Simulation summary

rev-vdW-DF2 predicts that an adlayer of atomic H on Si/Ti-terminated Ti5Si3(0001) (1.44 nm² cell) has an adsorbate Bader charge, averaged over the adlayer, at 23.6 adsorbates/nm² of -0.57 e.